DFT results

interstitial F diffusion along the (110) twin boundary in MnP-type NiSi by r2SCAN (remark: not checked against measurements; some host atoms leave their sites in the lowest form) -> segregation energy from the same defect in bulk NiSi (negative if bound) -0.86 eV